First-principles data

rhombohedral Ge3S2SeTe3 [#146] (constrained to the Hf3S2SeTe3 lattice) was studied in HISS, where its electronic DOS in a window of about ±0.2 eV centered on the Fermi energy equals 0.502 states/eV per atom.
Within GGA-PBEsol, hexagonal tungsten molybdenum titanium carbide WMoTiC3 [#174] is found to have an electronic DOS in a window of about ±0.2 eV centered on the Fermi energy of 0.708 states/eV per atom.
Within PBEsol+SOC, trigonal lanthanum aluminum silicide LaAl2Si2 [#164] is found to have an electronic DOS in a window of about ±0.2 eV centered on the Fermi energy of 0.393 states/eV per atom.
Within r²SCAN, trigonal Ga2AlPSb2 [#156] ((10-10) biaxial strain, ε = -1%) is found to have an electronic DOS in a window of about ±0.2 eV centered on the Fermi energy of 0.025 states/eV per atom, an E_strained − E_unstrained of 2.138 meV atom⁻¹ and an avg. in-plane stress (+ = tension) of -1.328 GPa.
Within HSE, AgInSn [R-3m] (on the lattice of AgAuSn) is found to have an electronic DOS in a window of about ±0.2 eV centered on the Fermi energy of 0.356 states/eV per atom.
Within OFR2, cubic HfFeIrIn intermetallic [#216] (+2.4% biaxial (110) strain at constant perpendicular cell length) is found to have an electronic DOS in a window of about ±0.2 eV centered on the Fermi energy of 0.267 states/eV per atom, an average Fermi velocity of 2.129 10⁵ m/s, an E_strained − E_unstrained of 24.68 meV atom⁻¹ and an avg. in-plane stress (+ = tension) of 10.18 GPa.
Within MS-PBEl, orthorhombic CaNiZn intermetallic [#74] (constrained to the CaNiAu lattice) is found to have an electronic DOS in a window of about ±0.2 eV centered on the Fermi energy of 0.643 states/eV per atom.
tetragonal SrCuSbF [#129] was studied in LDA, where its electronic DOS in a window of about ±0.2 eV centered on the Fermi energy equals 0.265 states/eV per atom.
Within TPSS, orthorhombic ordered Zr1.5Hf0.5N [#38] (constrained to the Zr3TiN2 lattice) is found to have an electronic DOS in a window of about ±0.2 eV centered on the Fermi energy of 0.484 states/eV per atom.
cubic copper hafnium nitride CuHf3N4 [#221] was studied in GGA-PBEsol, where its electronic DOS in a window of about ±0.2 eV centered on the Fermi energy equals 0.289 states/eV per atom, its shear modulus (VRH average) equals 151.1 GPa, its VRH Young's modulus equals 381.7 GPa, its elastic stiffness coefficient c11 equals 525.5 GPa, its elastic stiffness coefficient c12 equals 140.1 GPa and its elastic stiffness coefficient c44 equals 128.3 GPa.
hexagonal titanium cobalt silicide TiCoSi [#189] was studied in M11-L (remark: doubtful: the average over energy may be far from the value at the Fermi level itself, and can even change the other way), where its electronic DOS in a window of about ±0.2 eV centered on the Fermi energy equals 0.580 states/eV per atom.
Within r²SCAN+SOC, rhombohedral Ca2Pt3Cu intermetallic [#166] is found to have an electronic DOS in a window of about ±0.2 eV centered on the Fermi energy of 0.544 states/eV per atom.
Within r²SCAN+D3(BJ), cubic V6PtCd intermetallic [#200] (constrained to the V6PtIn lattice) (remark: doubtful: the average over energy may be far from the value at the Fermi level itself, and can even change the other way) is found to have an electronic DOS in a window of about ±0.2 eV centered on the Fermi energy of 1.251 states/eV per atom.
Within r²SCAN, monoclinic hafnium tantalum vanadium silicide HfTaVSi6 [#3] is found to have an electronic DOS in a window of about ±0.2 eV centered on the Fermi energy of 0.248 states/eV per atom.
orthorhombic TaNb2Mn intermetallic [#71] (constrained to the HfNb2Mn lattice) was studied in HSE, where its electronic DOS in a window of about ±0.2 eV centered on the Fermi energy equals 0.443 states/eV per atom and its average Fermi velocity equals 5.991 10⁵ m/s.
Within LDA, tetragonal ordered W0.625Mo0.375 [#115] (remark: doubtful) is found to have an electronic DOS in a window of about ±0.2 eV centered on the Fermi energy of 0.474 states/eV per atom.
Within LDA, tetragonal ruthenium aluminide (RuAl) [#141] (constrained to the RuPt lattice) is found to have an electronic DOS in a window of about ±0.2 eV centered on the Fermi energy of 1.145 states/eV per atom and an average Fermi velocity of 2.840 10⁵ m/s.
rhombohedral vanadium iron fluoride VFeF6 [#148] ((0001) biaxial strain, ε = -2%) was studied in GGA-PBEsol, where its electronic DOS in a window of about ±0.2 eV centered on the Fermi energy equals 0.651 states/eV per atom, its spin polarization around the Fermi energy equals -100 %, its maximum local spin moment equals 3.764 μ_B, its E_strained − E_unstrained equals 0.838 meV atom⁻¹ and its avg. in-plane stress (+ = tension) equals -0.359 GPa.
Within optB88-vdW, cubic TaMoW2 intermetallic [#225] (remark: doubtful) is found to have an electronic DOS in a window of about ±0.2 eV centered on the Fermi energy of 0.400 states/eV per atom.
A15 V3Ir was studied in rev-vdW-DF2, where its electronic DOS in a window of about ±0.2 eV centered on the Fermi energy equals 0.666 states/eV per atom.
Within SCAN+rVV10, orthorhombic ScSn2 intermetallic [#63] is found to have an electronic DOS in a window of about ±0.2 eV centered on the Fermi energy of 0.439 states/eV per atom.
Au2Sn [I4/mmm] was studied in GGA-PBEsol, where its electronic DOS in a window of about ±0.2 eV centered on the Fermi energy equals 0.258 states/eV per atom, its average Fermi velocity equals 11.41 10⁵ m/s, its shear modulus (VRH average) equals 23.92 GPa, its VRH Young's modulus equals 66.91 GPa, its elastic stiffness coefficient c11 equals 116.4 GPa and its elastic stiffness coefficient c12 equals 98.26 GPa.
Within HSE, tetragonal RuNiAgAl2 intermetallic [#107] ((001) biaxial strain, ε = +0.75%) is found to have an electronic DOS in a window of about ±0.2 eV centered on the Fermi energy of 0.247 states/eV per atom.
Within HISS+SOC, monoclinic InZn intermetallic [#12] is found to have an electronic DOS in a window of about ±0.2 eV centered on the Fermi energy of 0.279 states/eV per atom and an average Fermi velocity of 15.76 10⁵ m/s.